Simulation summary

According to DFT (PBE), beta-MoGe2(001) (4.1 Å thick) has a work function Φ of 4.57 eV. According to hybrid DFT (HSE06), wurtzite CdS(10-10) (10.7 Å thick) has a calculated minimum direct energy gap of 2.456 eV. Measurements on bulk CdS (wurtzite, P63mc) find a band gap of 2.41 eV (direct). According to hybrid DFT (HSE06), Ge2N2O(110) (Imm2) (11.8 Å thick) has a calculated minimum direct energy gap of 3.145 eV. According to PET-MAD-S 1.6 (machine-learned potential), LiAgPdH2 (Cmcm) has a transverse wave speed cT in a polycrystalline solid of 1.757 km s⁻¹ and a Debye temperature ΘD from the average sound velocity of 266.2 K. At the DFT (PBEsol) level, EuPd2Si2(100) (I4/mmm) (4.2 Å thick) shows an average nearest-neighbour interatomic distance of 2.500 Å, a film thickness measured between the outermost atomic centers of 2.264 Å and a smallest interatomic separation of 2.383 Å. According to optB86b-vdW, substitutional antimony on the tellurium site (SbTe) (next to 3 Mo) in NbMoTe4 (P-6m2) (doped with 6.25% antimony and biaxially strained by +2.4% in the (0001) plane) (remark: doubtful: the cells may differ in a second way, such as a distortion that only some of them made, so their differences needn't come from the stated change) has a density of states within about 0.4 eV of the Fermi energy of 0.519 states/eV per atom. According to DFT (r2SCAN), a neutral vacancy on the nitrogen sublattice (VN) in BC2N (P2221) ((010) biaxial strain ε = -0.8%, 64-atom cell, relative to the pure elements) has an energy of formation of 4.75 eV. At the DFT (PBE) level, a slab cut parallel to the (110) plane of AgPb (~13 Å thick, outermost Ag replaced by Au) shows a density of states within about 0.2 eV of the Fermi energy of 0.454 states/eV per atom. At the HSE03 level, ZrCrCN (P3m1) shows a largest local spin magnetic moment μ_spin of 2.308 μ_B. According to DFT (PBE), substitutional manganese on the cobalt site (MnCo) (next to 6 Si and 2 Zr) in Zr3Co2Ni2Si5 (Pmm2) (dopant: Mn, 25%) has a cell length a of 4.065 Å, a cell length b of 4.030 Å, a c-axis length of 11.57 Å, a mean dopant-site bond length (CN = 8) of 2.538 Å and a lattice volume change on a per-atom basis of 0.300 %. According to DFT (PBEsol), a neutral Pd vacancy in kotulskite (PdTe) (P63/mmc) (32-atom cell) has a mean outward NN displacement Δr around the defect of -0.028 Å and a largest displacement magnitude among host-lattice atoms of 0.105 Å. According to DFT (r2SCAN), a neutral vacancy on the bismuth sublattice (VBi) in Li3Bi (P63/mmc) (24-atom supercell) (remark: doubtful: the moment doesn't fit the electron count, so bands are partly filled on this k-mesh) has a cell spin magnetic moment of 0.852 μ_B and a largest local spin magnetic moment μ_spin of 0.021 μ_B. According to r²SCANh, zinc-blende SiGe(110) (slab thickness 9.9 Å, H-passivated) has a calculated band gap of 1.81 eV. In experiments on Si0.5Ge0.5 (alloy, amorphous), the optical gap is 1.45 eV (film, hydrogenated a-Si,Ge:H, about 50 at.% Ge, glow discharge, Tauc plot). According to DFT (LDA), CoNiAs2 (Pnnm) (remark: doubtful: it includes the strain energy of another functional's geometry) has a ΔEf of -0.33 eV per atom. According to DFT (r2SCAN), Ta2WVO8 (P2/m) (remark: doubtful: it includes the strain energy of another functional's geometry) has a ΔEf of -2.59 eV per atom. At the DFT (r2SCAN) level, a neutral vacancy on the selenium sublattice (VSe) (site 4 of 4) in TaNb3Se8 (P2/m) (24-atom cell, μi = μi(pure element)) shows an energy of formation of 2.62 eV. At the revPBE+D3 level, Al2PSb (Cm) shows a ΔEf of -0.37 eV per atom. According to DFT (LDA), a sheet of PbSnO2 (Imma) (1 layer) has an energy of cleavage of 0.41 J/m2. According to PBE0@PBE, In2S3(0001) (R-3c) (5.9 Å thick) has a calculated band gap of 2.98 eV. Experimentally, bulk In2S3 (β, I41/amd) has a band gap of 2.0 eV. According to DFT (LDA), Si2CGe (P3m1) has a density of states within about 0.4 eV of the Fermi energy of 0.157 states/eV per atom. According to PET-OMAD-S (machine-learned potential), the (10-10) surface of MgIn5 (P-62m) (20.2 Å film) has a surface energy σ of 0.46 J/m2. According to vdW-DF-cx, Fe5CoNi2 (Cmm2) (remark: doubtful: it includes the strain energy of another functional's geometry) has a ΔEf of 0.03 eV per atom. At the SevenNet-0 (machine-learned potential) level, CdAg5In2 (I4/mmm) shows a Debye temperature ΘD from the average sound velocity of 133.1 K. At the HSE03 level, SnBiSbTe4 (R3m) shows a calculated band gap of 0.41 eV. At the PET-OMAD-S (machine-learned potential) level, Pb2Si4C5Ge (Cm) (remark: doubtful: the cells may differ in a second way, such as a distortion that only some of them made, so their differences needn't come from the stated change) shows an average volume per atom of 17.4 Å3/atom. According to DFT (PBE), a sheet of NbWS4 (Cm) (1 layer) has a density of states within about 0.2 eV of the Fermi energy of 0.452 states/eV per atom. According to hybrid DFT (HSE06), Sn3PbTe4 (Pm-3m) has a calculated band gap of 0.39 eV. According to DFT (PBEsol), Mg4Ge4SN7 (P1) (middle pair) has an E_int of the pair (< 0 for attraction) of -0.456 eV. According to HSE03, a sheet of GeSSe (remark: doubtful) has an E_vac − E_VBM of 6.06 eV. According to DFT (PBE), AlTaO4(001) (P2/c) (9.9 Å thick) has an average nearest-neighbour interatomic distance of 1.878 Å, a film thickness measured between the outermost atomic centers of 9.037 Å and a smallest interatomic separation of 1.838 Å. According to DFT (PBE), a neutral O vacancy (next to 3 Sn) in Sn3SiO8 (Cmmm) (24-atom cell) has a mean outward NN displacement Δr around the defect of -0.096 Å and a largest displacement magnitude among host-lattice atoms of 0.155 Å. According to rev-vdW-DF2, TaMoS4 (Cm) has a density of states within about 0.2 eV of the Fermi energy of 0.450 states/eV per atom.